First-principles data

Compound  Space group  Case  Method  Remark  γ_surf [J m-2]
tetragonal ordered Hf₀.₇₅Zr₀.₂₅Fe(110) surface  P4/mmm  11.0 Å film  WC  doubtful: it includes the strain energy of another functional's geometry  2.60
tetragonal Sr₂CuO₂ClI(100) surface  I4mm  9.9 Å film  r²SCAN  -  0.86
rhombohedral Cd₂In₂O₅ (cadmium indium oxide)  R3m  (11-20) surface plane, 7.1 Å film  HSE  -  0.80
CaAuAs  P-6m2  (11-20) surface, 10.8 Å film  HSE12s  doubtful: it includes the strain energy of another functional's geometry  0.82
rhombohedral Ti₈Ta₆Al intermetallic  R-3  (10-11) surface plane, 11.8 Å film  HISS  doubtful: it includes the strain energy of another functional's geometry  2.48
monoclinic MgPbS₂ (magnesium lead sulfide)  C2/m  (100) surface plane, 22.5 Å film  PET-OMat-S (machine-learned potential)  -  0.12
trigonal Pb₂Sn₄S₃Se₃(10-10) surface  P-3m1  10.8 Å film  MACE-MPA-0 (machine-learned potential)  -  0.22
monoclinic K₂ZrF₆ (potassium zirconium fluoride)  C2/c  (010) surface plane, 11.4 Å film  r²SCAN  -  0.35